crystal	symmetry	method	mean net atomic charge of Gd from Bader analysis [e]	mean net atomic charge of Y from Bader analysis [e]	mean net atomic charge of F from Bader analysis [e]
F6GdY	P-6	DFT (r2SCAN)	2.36	2.42	-0.80